According to r2SCAN+rVV10, yttrium scandium antimonide (Y3Sc2Sb3) (space group P6_3/mcm) has a Js of 0.089 T and a Fermi-level spin polarization of -1 %.
At the r²SCAN level, MnNi4Pt4 (space group I4/mmm) shows a N(EF) of 0.73 per eV per atom.
According to r²SCAN, scandium tin nitride (Sc3SnN) (space group Cmmm) has a theoretical Eg of 0.0 eV.
At the r²SCAN level, the Y-Pd-Au compound YPd5Au2 (space group I4/mmm) shows an ε2^inter(0.5 eV) of 39, an ε2^inter(0.75 eV) of 50, an ε2^inter(1 eV) of 50, an ε2^inter(1.25 eV) of 36, an ε2^inter(1.5 eV) of 26 and an ε2^inter(2 eV) of 21.
At the r2SCAN+rVV10 level, Tl3Sm2TbS6 (space group C2/m) shows an electron effective mass along [100] of 0.61 m0, a conduction-band effective mass along b of 0.62 m0 and a conduction-band effective mass normal to the (001) plane of 8.1 m0.
According to r²SCAN, the Sc-Ni compound ScNi12 (space group I4/mmm) has a N(EF) of 1.40 per eV per atom.
According to r²SCAN, Sc2CoAl8 (space group P4/mmm) has a N(EF) of 0.32 per eV per atom.
According to r²SCAN, the Mn-Pd-Pt-Cu compound Mn2Pd2PtCu2 (space group C2/m) has a mean Bader charge on manganese atoms of 0.91 e, a mean Bader charge on palladium atoms of -0.49 e, a mean Bader charge on platinum atoms of -0.96 e and a mean Bader charge on copper atoms of 0.06 e.
According to r2SCAN+rVV10, magnesium selenide (space group P6_3/m) has a m* of holes parallel to the (001) plane of 5.0 m0 and a hole mass parallel to the c-axis of 2.5 m0.
At the r²SCAN level, the Hf-Rh-Ag compound Hf2RhAg3 (space group P4mm) (remark: metallic, and in good metals electrons carry most of the heat) shows a Pugh's ratio B/G of 3.71, a longitudinal acoustic velocity of 4.02 km s⁻¹, a transverse acoustic velocity of 1.79 km s⁻¹, a Debye velocity of 2.02 km s⁻¹, a Debye temperature of 230 K and a lower limit of lattice thermal conductivity of 0.62 W/m·K.
According to r²SCAN, Ti3Ir2Zn (space group P-3m1) has a Drude plasma energy ħΩ_p of 4.07 eV, a r.m.s. Fermi speed of 3.43 ×10⁵ m/s, a ρλ of 10.9 ×10⁻¹⁶ Ω m², a smallest intraband plasma frequency of 3.17 eV, an ωp,max of 4.46 eV and a ρλ product along the best axis of 9.38 ×10⁻¹⁶ Ω m².
At the r²SCAN level, Pd3Zn2Al (space group Cmmm) shows a mean atomic volume of 14 Å³/atom.
According to r2SCAN+U+rVV10, strontium manganese chloride (SrMnCl4) (space group I4_1/amd) has a m* of holes parallel to the (001) plane of 3.7 m0 and a hole mass parallel to the c-axis of 18 m0.
According to r2SCAN+rVV10, La6PTe5 (space group C2/m) has an elastic stiffness C46 of 23.4 GPa.
According to r2SCAN+rVV10, rubidium lanthanum thorium sulfide (Rb2LaThS4) (space group P2/m) has an optical dielectric constant (real part, 633 nm) of 4.8 and an imaginary dielectric function ε2(633 nm) of 1.7.
According to r²SCAN, sodium bismuth indium sulfide (Na4Bi3InS8) (space group R-3m) has a mean atomic volume of 23 Å³/atom.
At the r²SCAN level, Y3PdCu3 (space group Imm2) shows a L* (CIELAB colour) of 80, an a* of 6, a yellowness (b*) of 14 and a chroma C* of 15.
At the r2SCAN+rVV10 level, Cs2ZrBr4F2 (space group C2/m) shows a Vzz at the F nucleus of 1.38 ×10²¹ V/m² and an EFG asymmetry parameter η at the F site of 0.80.
At the r2SCAN+rVV10 level, Br6LiSbTl (space group P312) shows a theoretical Eg (with SOC) of 0.00 eV.
According to r²SCAN, Sc2W4Si5 (space group Ibam) has an absorption cross section per unit volume of a small sphere in water from 400 to 700 nm of 10 μm²/μm³ and an absorption cross section per unit volume of a small sphere in water from 700 to 1350 nm of 4.4 μm²/μm³.
At the r2SCAN+rVV10 level, zinc indium antimonide (Zn2InSb2) (space group I4/mmm) shows a density of states at the Fermi level with spin-orbit coupling of 0.32 per eV per atom.
According to r²SCAN, the Nb-Ag-Zn compound NbAg2Zn3 (space group P4/mmm) has an E_f of -0.1 eV atom⁻¹.
According to r2SCAN+U, titanium oxide (Ti6O11) (space group P-1) has a mh* at 3° from [1−10] of 2.9 m0 and a mh* at 21° from [110] of 19 m0.
According to r2SCAN shifted to the HSE06 gap, MgGa2TiO6 (space group R3) has a photon energy at which the direct absorption coefficient reaches 1 μm⁻¹ of 5.21 eV, a theoretical absorption threshold measured from the band-gap energy of 0.11 eV, a photon energy at which the direct absorption coefficient reaches 10 μm⁻¹ of 5.29 eV, a linear absorption coefficient (direct transitions, 589 nm) of 0.00 per μm and an ideal solar cell efficiency for a 0.5 μm thick absorber with direct absorption only of 0.0 %.